Simulation summary

## zincblende gallium arsenide in F-43m, complex formed by hydrogen in an interstitial position and a vacant gallium site, charge -1, spin 1/2, about Cs symmetry, nucleus: As with 3 Ga at 2.43 to 2.46 Å, with the most spin, mean of 2 alike
r2SCAN on HSE06 geometries results
remark: probably depends on the cell's size; the isotropic part lacks core polarization; in a test radical the isotropic part was over 25% off the all-electron value
Fermi contact hyperfine constant of ⁷⁵As: 281 MHz
⁷⁵As anisotropic HFCC (A∥ − A_iso)/2: 75.5 MHz